1. bare Mo(110) surface, surface Mo atom (bonded to 10 Mo, and to F of the adsorbate; level with the adsorbate-free surface's top heavy atom; one of 7 alike) beside the adsorbed product of the step WF4* → WF3* + F* (earlier: WF6 dissociates at its bond to F, then the fragment gives F to the face), adsorption density 0.89 nm⁻²: r2SCAN ΔSCF on r2SCAN+rVV10 geometries (remark: its lab check passed, but had no case like this; the product may have lower forms) Mo 3d5/2 core-level binding energy (CLBE, Fermi-level reference, aligned to one measured peak) 227.81 eV, binding energy offset of the molybdenum 3d5/2 photoemission peak from the substrate's own peak -0.08 eV, initial-state term of ΔEB(Mo 3d5/2) relative to the substrate line 0.08 eV, Mo 3d5/2 final-state shift vs. the substrate line -0.16 eV